compound & system & method & remark & result \\
\hline
interstitial B at the coincidence interface of Al3Sc(111) with N-terminated TiN(111) & one solute atom per 0.87 nm², matched at 1:4 surface cells, rotated by 0°, TiN strained by -3.4% and -3.4% & r2SCAN & this method missed its lab check; an idealized interface, with no sites tried inside the TiN; the conductor would break within itself first & free-surface minus interface segregation energy per solute atom (Rice-Wang, negative = embrittling), with the solute on the Al₃Sc fracture surface -1.17 eV; shift in the work of separation per unit interface area due to segregation, for cleavage leaving the solute on Al₃Sc -0.22 J/m² \\
Y atom inserted into amorphous Si₄O₅N₂ & mean over cells' lowest sites & PBEsol on r²SCAN geometries & not checked against measurements; a learned potential made the glass; an electronic state is unsure & ε(0/+1) − Ev 2.41 eV \\